At the r2SCAN meta-GGA level, O2PbV in R-3m (uniaxial strain ε = -2% along [11-20]) (remark: doubtful: the cells may be in different spin or electronic states, so their differences needn't come from the stated change; without LO-TO splitting) shows an ω_max(Γ) of 524 cm-1.